| crystal | symmetry | case | theory | result |
|---|---|---|---|---|
| cubic Ra2IrNiO6 | Fm-3m | neutral native Ni interstitial (Ni_i), 30-atom cell | r²SCAN | net spin moment of the cell 13 μB; largest spin moment on one atom 1.735 μB |
| KLuW2O8 | C2/c | neutral O vacancy (site 4 of 4), 24-atom cell, from the pure elements | GGA-PBEsol | formation energy 5.68 eV |